According to DFT-PBEsol, YCu4Al8 (space group I4/mmm) (after r2SCAN structural relaxation) has a specific Sharvin conductance, (001) plane of 0.453 ×10¹⁵ S/m², a specific Sharvin conductance, (100) plane of 0.415 ×10¹⁵ S/m², a specific Sharvin conductance, (110) plane of 0.451 ×10¹⁵ S/m², a specific Sharvin conductance, (101) plane of 0.441 ×10¹⁵ S/m² and a specific Sharvin conductance, (111) plane of 0.437 ×10¹⁵ S/m².

According to r2SCAN+rVV10, polar orthorhombic ZrO2 (space group Pca2_1) with 6.25% of the cations replaced by Al and 6.25% by Ta ((001) epitaxial film, -2% biaxial strain, alloy modeled by one Zr28Al2Ta2O64 SQS) has a mean Al charge state from Bader partitioning, positive for electron loss of 2.60 e, a mean Zr charge state from Bader partitioning, positive for electron loss of 2.69 e, a mean Ta charge state from Bader partitioning, positive for electron loss of 3.03 e and a mean O charge state from Bader partitioning, positive for electron loss of -1.35 e.